DFT results

calcite (calcium carbonate) by r2SCAN meta-GGA → formation energy from the elements -2.4 eV per atom [measured: formation enthalpy -1206.9 kJ/mol (limestone (calcite), 298.15 K)]
Gd6Si3B [Amm2] by r2SCAN meta-GGA → formation energy from the elements -0.5 eV per atom
ordered Sc0.5Al0.5N [Pna21] by HSEsol → formation energy from the elements -1.7 eV per atom
BaMgPt2O6 [P-31m] by r2SCAN meta-GGA → formation energy from the elements -1.7 eV per atom
Li2Sc3Mg2Ni4Zn3Sb7 [I-4m2] by HSE06 hybrid DFT → formation energy from the elements -0.7 eV per atom
Pb2Bi2O7 [Cc] by r2SCAN meta-GGA → formation energy from the elements -1.1 eV per atom
cobalt arsenic sulfide [Pbca] by r2SCAN meta-GGA → formation energy from the elements -0.5 eV per atom
Ti3Sn2O10 [Pbcn] by r2SCAN meta-GGA → formation energy from the elements -2.7 eV per atom
MnV4O10 [C2] by r2SCANh → formation energy from the elements -2.5 eV per atom
Li2BaGa2O2N2 [P42/m] by DFT-LDA → formation energy from the elements -1.6 eV per atom
YBiO4 [P2/c] by r2SCAN meta-GGA → formation energy from the elements -2.2 eV per atom
TiW2O [P4/nmm] by r2SCAN+rVV10 → formation energy from the elements -1.3 eV per atom
CaNi2Al8 [Pbam] by r2SCAN meta-GGA → formation energy from the elements -0.4 eV per atom
LaAlO [P4/nmm] by r2SCAN meta-GGA → formation energy from the elements -2.0 eV per atom
ScGe3 [Cmcm] by r2SCAN meta-GGA → formation energy from the elements -0.4 eV per atom
K7Mg6CdH8F13 [P-4m2] by r2SCAN meta-GGA → formation energy from the elements -2.3 eV per atom
LuHfPt2Sn2 [I-42d] by r2SCAN meta-GGA → formation energy from the elements -1.1 eV per atom
MgSnTe2 [P63mc] by r2SCAN+rVV10 → formation energy from the elements -0.6 eV per atom
TlNdTe2 [R-3m] by r2SCAN+rVV10 → formation energy from the elements -1.3 eV per atom
Mo [Im-3m] by r2SCAN meta-GGA → formation energy from the elements 0.0 eV per atom
CsBaP [Pbcn] by r2SCAN+rVV10 → formation energy from the elements -0.9 eV per atom
Cu3Cd2Zn [P63/mmc] by r2SCAN meta-GGA → formation energy from the elements -0.1 eV per atom
Li2BaSn2Te4 [R-3m] by r2SCAN+rVV10 → formation energy from the elements -0.9 eV per atom
Cs2HgSnTe4 [C2/c] by r2SCAN+rVV10 → formation energy from the elements -0.7 eV per atom